Calculated properties

With r2SCAN meta-GGA, we obtain for NaMn3O6 [C2/m] (remark: doubtful: the run may have ended in a false, metastable or unconverged electronic or spin state) a largest spin moment on one atom of 2.382 μB.
Calculations on the I₆MnSbTl(112̄0) surface [P312, trigonal] (3.8 Å film) with DFT (PBEsol) yield a largest spin moment on one atom of 4.327 μB.
With DFT (PBEsol), we obtain for the (100) surface of AmOCl [P4/nmm] (7.9 Å film) a largest spin moment on one atom of 5.337 μB.
With HISS, we obtain for Mo₂S₈TaV [Imm2, orthorhombic] a largest spin moment on one atom of 1.610 μB.
With DFT (PBEsol), we obtain for the LuO₃V perovskite(1 0 0) surface (8.3 Å film) (remark: doubtful: the result may have an error that comes from the set-up or the analysis) a largest spin moment on one atom of 1.511 μB.
With HISS, we obtain for FeSbTe [Pnma, orthorhombic] (remark: not the ground state; doubtful: it relaxed to a cell whose proportions differ from the given one's by over 8%) a largest spin moment on one atom of 2.901 μB.
Calculations on Ba₃Cr₂S₆ [R3̄c, rhombohedral] with r2SCAN+rVV10 (remark: not the ground state) yield a largest spin moment on one atom of 2.970 μB.
Calculations on MoSSe₉V₄ [R3m, rhombohedral] with HSE06+D3(BJ) yield a largest spin moment on one atom of 1.348 μB.
Calculations on the CsCuF₃(1 0 1) surface [P4/mbm, tetragonal] (11.7 Å film) with r2SCAN+D3(BJ) yield a largest spin moment on one atom of 0.770 μB.
Calculations on a neutral B vacancy in BaGa2B2O7 [Cmcm] (24-atom cell) with SCAN+rVV10 (remark: doubtful: the run may have ended in a false, metastable or unconverged electronic or spin state) yield a largest spin moment on one atom of 0.862 μB.
With DFT (PBEsol), we obtain for Co₄FeZr [F4̄3m, cubic] a largest spin moment on one atom of 2.796 μB.
With HSE12s, we obtain for the Cl₆CrNaTl₂(101̄0) surface [P3̄m1, trigonal] (17.9 Å film) a largest spin moment on one atom of 2.911 μB.
With HSE06 hybrid DFT, we obtain for a (111) film of Br₆Cs₂Mn (about 12 Å thick (on the ordered crystal's own axes), with Tl for the outermost Cs) a largest spin moment on one atom of 3.454 μB.
Calculations on Mo₂ReSe₈Ta [Pmm2, orthorhombic] with HISS yield a largest spin moment on one atom of 0.653 μB.
With DFT (PBEsol), we obtain for Cl₆GeKV [P312, trigonal] a largest spin moment on one atom of 1.867 μB.
Calculations on Cl₆MoNa₃ [P3̄1c, trigonal] with DFT-LDA yield a largest spin moment on one atom of 2.497 μB.
Calculations on Cs2MnCl6 [Fm-3m] with DFT (PBEsol) yield a largest spin moment on one atom of 2.783 μB.
Calculations on a (1 1 0) slab of brannerite (O₆Ti₂U) (13.7 Å film) with optPBE-vdW yield a largest spin moment on one atom of 1.804 μB.
Experimentally, FeNaO2 (β, Pna21) has an ordered moment of 4.2 μB (for Fe, 290 K). With DFT-LDA, we obtain for FeNaO₂ [Pc, monoclinic] a largest spin moment on one atom of 3.506 μB.
When AlGdO3 (Pnma) is measured, the ordered moment is 6.1 μB (for Gd, below 0.83 of the Néel temperature, neutron diffraction). Calculations on orthorhombic AlGdO₃ with TASK yield a largest spin moment on one atom of 6.751 μB.
Calculations on Mg12PSe11 [R3m] with r2SCAN meta-GGA yield a largest spin moment on one atom of 0.461 μB.
With HSE06 hybrid DFT, we obtain for the BiCl₆CuTl(1 0 0) surface [C2, monoclinic] (13.8 Å film) a largest spin moment on one atom of 0.673 μB.
With DFT (PBEsol), we obtain for Nd2Pt2O7 [Fd-3m] a largest spin moment on one atom of 2.831 μB.
With HSE06 hybrid DFT, we obtain for a substitutional Se impurity at the Bi site in hexagonal BiK₃ [P6₃/mmc, hexagonal] (1 in 6) a largest spin moment on one atom of 0.017 μB.